[LAK] PbGe (Cm, No. 8), at 3 GPa: near-Fermi-level density of states (DOS, window half-width ≈ 0.2 eV) = 0.162 states/eV per atom
[HSE06] AuCd2AlSe4 (I-42m), on the lattice of AgCd2AlSe4: lowest Γ-point phonon frequency excluding acoustic modes (imaginary reported as negative) = 11.40 cm^-1
[PBEsol] Al3PAs2 (I-4m2): c13 = 57.76 GPa, c33 = 113.4 GPa, c44 = 54.31 GPa, Poisson's ratio (Hill) = 0.269, Vickers hardness (empirical model) = 6.318 GPa, polycrystalline longitudinal sound velocity = 6.341 km s⁻¹
[PET-MAD-S 1.6 (machine-learned potential)] Ga3As2Sb (Pmn21, No. 31): κl,avg (300 K) = 19.14 W/(m K), isotropic average of the lattice thermal conductivity tensor at 300 K in the absence of isotopic disorder = 19.49 W/(m K)